Computed values

Formula & Symmetry & Method & Nearest-neighbour bond length d(Pd–Sn) [angstrom] & Nearest-neighbour bond length d(Zn–Sn) [angstrom] & Nearest-neighbour bond length d(Ba–Sn) [angstrom] \\
\hline
BaPdZnSn$_2$ & P4/nmm, no. 129 & r²SCAN & 2.72 & 2.81 & 3.56 \\